DFT results

Q: What does SCAN give for B3AlNP3 (Amm2) (remark: doubtful: it includes the strain energy of another functional's geometry)?
A: The formation energy is -0.52 eV/atom.

Q: What does GW (G₀W₀@r2SCAN) give for Sr replacing Cs (5-fold site) in Cs3 Mn1 O3 (P1) (1 in every 12 substituted) (remark: doubtful)?
A: The theoretical widest gap near the Fermi level is 1.123 eV.

Q: What does PET-OMat-S (machine-learned potential) give for the (100) surface of Co4 Ge4 Sn2 Y1 (I4̄2m) (9.8 Å thick film)?
A: The surface energy is 1.27 J/m2.

Q: What does DFT-PBEsol give for substitutional Pt in body-centered tetragonal indium metal (1 in every 32 substituted)?
A: The change in volume per atom is -1.080 %.

Task: estimate the DFT-PBEsol result for a neutral Al monovacancy (next to 3 N) in Al1 As1 Ga1 N1 (Cm) (supercell size: 36 atoms, reference: pure elements).
Answer: formation energy 4.01 eV

Q: What does DFT-PBEsol give for Al3 Co1 Hf3 Ni2 (P6̄2m)?
A: The bulk modulus is 158 GPa.

Q: What does HSE12s give for neutral Si on the B site in B1 Fe2 Si1 Y1 (I4mm) (periodic cell with 25 atoms)?
A: The density of states within about 0.4 eV of the Fermi level is 0.305 states/eV per atom, the spin polarisation near the Fermi level is -21.54 %, the net spin moment of the cell is 29.81 μB and the largest spin moment on one atom is 3.246 μB.

Task: estimate the DFT-r2SCAN result for a neutral Zn monovacancy (site 5 of 5) in Ga1 La2 Zn7 (P4̄m2) (periodic cell with 30 atoms).
Answer: density of states within about 0.4 eV of the Fermi level 0.568 states/eV per atom

Q: What does DFT (LDA) give for the (100) surface of In2AsSb (P4/nmm) (5.7 Å film) (remark: doubtful: it includes the strain energy of another functional's geometry)?
A: The surface energy is 0.44 J/m2.

Task: estimate the optB88-vdW result for Sb substituting for Sn in Rh3Sn (Pm-3m) (1 in 8) (remark: doubtful: it includes the strain energy of another functional's geometry).
Answer: substitution energy 0.08 eV

Q: What does DFT-r2SCAN give for a neutral Pd monovacancy in As3 Pd2 Sr3 (P2₁/m) (periodic cell with 32 atoms)?
A: The mean outward shift of the defect site's first shell of neighbours is 0.072 Å and the largest shift of a host atom is 0.195 Å.

Task: estimate the DFT-HSE06 result for a neutral Ba monovacancy in Au2 Ba1 Ga2 (P4/nmm) (supercell size: 40 atoms, reference: pure elements) (remark: doubtful: it includes the strain energy of another functional's geometry).
Answer: formation energy 3.18 eV

Q: What does optB88-vdW give for neutral Zn on the Ta site in Mo1 Ta2 Zn1 (P4/mmm) (periodic cell with 32 atoms)?
A: The density of states within about 0.4 eV of the Fermi level is 0.605 states/eV per atom.

Q: What does HSEsol give for P3 Sc4 Se1 (Pm3̄m)?
A: The theoretical band gap is 0.00 eV.

Q: What does r2SCAN+SOC give for Au4 Lu1 (I4/m) (remark: doubtful: it includes the strain energy of another functional's geometry)?
A: The formation energy is -0.63 eV/atom.

Q: What does DFT-HSE06 give for Y2NiF8 (C2/m) (remark: doubtful: two programs disagree under PBEsol)?
A: The theoretical band gap is 6.25 eV.